crystal	case	method	remark	Bader charge of Hf (ground state) [e]	Bader charge of Hf (with the core hole, counting its charge) [e]	adsorbate's gain of Bader electrons with the core hole (which overstates the charge transfer)
hydroxylated (1̄11) surface of monoclinic HfO₂ with 2.3 terminal and 2.3 bridging OH groups per nm²	Hf atom (in C8H19HfO3; bonded to 3 O, and to 2 O of the surface) of the adsorbed product of the step O-Hf(OtBu)3* + H2O → O-Hf(OH)(OtBu)2* + tBuOH (earlier: Hf(OtBu)4 binds at O-H and loses OtBu as tBuOH), coverage 0.76 per nm²	r²SCAN on r²SCAN+rVV10 geometries	the product may have lower forms	2.55	2.69	0.41